Calculated properties

DD-PBE0 on HSE06 geometries run on beta-Si3N4, N monovacancy adjacent to substitutional P on the Si site, charge -3, spin 1/2, on the N site with 3 Si at a mean 1.74 Å, about Cs symmetry (remark: its atoms moved far from the named sites) finished: net spin on all the N atoms = 0.32 electrons, net spin on all the P atoms = 0.56 electrons, net spin on all the Si atoms = 0.13 electrons